First-principles data

compound, case, functional, remark, result
Ir(111)-(2×2) with 0.25 ML of O in fcc sites, "Cl atom (bonded to Si, and to Ir of the surface) of intact adsorbed SiMe3Cl, adsorbate coverage of 0.98 per nm²", r2SCAN+rVV10, "at best metastable, as a reacted form is lower", d_Cl-Si 2.15 angstrom; d(Cl–Ir_surf) 2.53 angstrom; height above the topmost non-hydrogen atom of the adsorbate-free surface 1.3 angstrom
"clean (010) face of orthorhombic NiSi (Pnma, shortest axis b)", "Cl atom (bonded to Si of the surface; one of 2 alike) of reacted WCl6 (split into Cl4W (on Ni and Si) and 2 × Cl (on Si)), adsorbate coverage of 0.89 per nm²", r2SCAN+rVV10, "the thin slab distorts; the surface is metastable, as it has a lower form; other products may be lower", d(Cl–Si_surf) 2.08 angstrom; height above the topmost non-hydrogen atom of the adsorbate-free surface 2.0 angstrom
"bare Si(100), with buckled dimers (p(2×2))", "Cl atom (bonded to Si of the surface) of reacted SiMe2Cl2 (split into C2H6ClSi (on Si) and Cl (on Si)), coverage 0.85 per nm²", r2SCAN+rVV10, other products may be lower, d(Cl–Si_surf) 2.09 angstrom; height above the topmost non-hydrogen atom of the adsorbate-free surface 1.6 angstrom